The (100) surface of YB4 (P4/mbm) (14.0 Å film) was studied in DFT (LDA), where its electronic DOS in a window of about ±0.2 eV centered on the Fermi energy equals 0.212 states/eV per atom.

Within PET-OMat-S (machine-learned potential), Co4Ni2PtCu5 (Pmm2) is found to have an E_f of 0.07 eV per atom.

The (110) facet of NaC (sodium carbide) (I41/acd) (12.0 Å thick layer) was studied in DFT-PBE, where its E_surf equals 0.43 J/m^2.

Sn substituting for Al (next to 8 Al, 2 Ta and 2 Ti) in TiTaAl6 (P4/mmm) (1 in 24) was studied in DFT-PBEsol, where its electronic DOS in a window of about ±0.4 eV centered on the Fermi energy equals 0.283 states/eV per atom.

NbAs (niobium arsenide) (I41md) was studied in DFT-PBE, where its calculated highest occupied to lowest unoccupied eigenvalue gap equals 0.000 eV.

Within DFT-PBE, PbSrNb2O6 (Cmmm) is found to have an electronic DOS in a window of about ±0.4 eV centered on the Fermi energy of 0.320 states/eV per atom.

A V_{Pt} (q = 0) center (next to 3 S and 3 Te) in Pt2SSe2Te (P3m1) (24 atoms per supercell, pure elements as reference) was studied in r2SCAN+rVV10 (remark: doubtful: it includes the strain energy of another functional's geometry), where its E_form equals 2.92 eV.

Within DFT-r2SCAN, a sheet of ZrSSe (P63mc) (1 layer) (remark: doubtful: it includes the strain energy of another functional's geometry) is found to have an E_f of -1.50 eV per atom.

The (11-20) facet of Ta2C (tantalum hemicarbide) (R-3m) (4.6 Å thick layer) was studied in DFT-PBE, where its electronic DOS in a window of about ±0.2 eV centered on the Fermi energy equals 0.765 states/eV per atom.

Within BLYP, the (110) facet of RuCuAl2 (P4/mmm) (4.3 Å thick layer) is found to have an electronic DOS in a window of about ±0.2 eV centered on the Fermi energy of 0.604 states/eV per atom.

Within PW91, the (0001) facet of alpha-titanium (P63/mmc) (11.5 Å thick layer) (remark: doubtful: it includes the strain energy of another functional's geometry) is found to have an E_surf of 2.08 J/m^2. When Ti (P63/mmc) is measured, the mean surface energy is 1.7 J/m².

A Sb_{As} center in Ga5P4As (I-4) (site fraction 1/4) was studied in DFT-PBE, where its a equals 8.812 angstrom, its length of lattice vector c equals 5.575 angstrom, its average distance from the dopant site to its 4 nearest neighbors equals 2.605 angstrom and its relative change in mean atomic volume equals 1.187 %.

The (010) facet of HfTiSi2 (P21/m) (3.7 Å thick layer) was studied in DFT-PBEsol, where its electronic DOS in a window of about ±0.2 eV centered on the Fermi energy equals 0.756 states/eV per atom.

Within DFT-PBE, an As_{S} center in 2H-molybdenum disulphide (biaxial ε_∥ = +3.6% on (0001), doping level 1/16) (remark: doubtful: it includes the strain energy of another functional's geometry) is found to have a substitutional energy of 1.66 eV.

Within DFT-PBE, K5Ca2Bi3 (I4/mmm) is found to have a minimum optical phonon frequency ω_min at the Γ point (imaginary modes negative) of 30.15 cm^-1.

Within PET-OMat-S (machine-learned potential), Ga2TeSe (R-3m) (remark: without LO-TO splitting) is found to have a highest-frequency Γ mode without LO–TO splitting of 149 cm^-1.